DFT results

[HSE03] trigonal ordered Sn0.75Si0.25 (No. 156), -1% biaxial strain in the (0001) plane (remark: doubtful: the step to a band edge, which was taken from another method's bands, may not hold here): calculated band gap E_g = 0.21 eV
[GW (G0W0 from PBE)] Ge4STe3 (Pm), +2% uniaxial strain along [001] (remark: doubtful: the step to a band edge, which was taken from another method's bands, may not hold here): calculated band gap E_g = 0.35 eV